Simulation summary

| Formula | Symmetry | System | Functional | Remark | Result |
|---|---|---|---|---|---|
| Al4As3Sb | I212121 | neutral Al vacancy (next to 2 As and 2 Sb), 32-atom cell, from the pure elements | HSE06 | doubtful: it includes the strain energy of another functional's geometry | defect formation enthalpy ΔH_f 3.69 eV |
| Sc3AsTe | P21/m | La substituting for Sc (12-fold site), 1 in 18 | r2SCAN | - | ΔE_sub -0.26 eV |